First-principles data

At the rev-vdW-DF2 level, the reaction Co(acac)2* → Co(acac)* + acac* on Co/Si-terminated CoSi(100) precovered with 14.1 Si per nm² (1.56 nm² cell, acac: acetylacetonate) (remark: the surface itself rearranges; DFT didn't follow the whole path) shows a stretched Co-O bond length in the TS geometry (bond breaking) of 2.01 Å, a rigid-slab imaginary frequency at the first-order saddle point, given as a positive number of 45 cm-1, a transition-state net Bader charge of the adsorbate of -2.29 e and a zero-point energy correction to the forward activation energy of -0.06 eV.